Simulation summary

W2Ir5Pt (#38), neutral Pt monovacancy, 32-atom cell, from the pure elements; GGA-PBEsol; formation energy: 2.24 eV
TaW3(1 0 0) surface (#71), 9.5 Å film; HSE; DOS near EF (about ±0.2 eV): 0.526 states/eV per atom
Pd9CuIn2 (#123), neutral Cu-on-In antisite defect, 24-atom cell, from the pure elements; optB86b-vdW (remark: doubtful: it includes the strain energy of another functional's geometry); formation energy: 1.57 eV
HfZr2S3Te3 (#1); rVV10; cell volume per atom: 27.4 Å³ per atom